Computed values

With vdW-DF3-opt1, we obtain for intermetallic Ba4ZnCd (Cmmm, #65) (-4.5% biaxial strain in the (001) plane) a cell volume per atom of 39.0 Å3/atom. Calculations on Co2Fe3 (C2/m) (-1.2% biaxial strain in the (001) plane) with GGA-PBEsol yield a cell volume per atom of 10.8 Å3/atom. Calculations on the cobalt rhodium silver telluride CoRhAg2Te8 (C2/m, #12) with r2SCAN+rVV10 yield a cell volume per atom of 25.6 Å3/atom. Calculations on B5P4Sb (Imm2, #44) with LDA yield a cell volume per atom of 12.4 Å3/atom. With r²SCAN, we obtain for chalcopyrite ZnSiAs2 (I-42d, #122) a cell volume per atom of 21.5 Å3/atom. With HSE06, we obtain for intermetallic CaAg4Zn2 (I4/mmm, #139) a cell volume per atom of 19.0 Å3/atom. With r²SCAN, we obtain for the manganese hafnium oxide MnHfO3 (R-3, #148) a cell volume per atom of 12.1 Å3/atom. With GGA-PBEsol, we obtain for Ca3MgO4 (Cmmm) (+1.6% uniaxial strain along [001]) a cell volume per atom of 12.7 Å3/atom.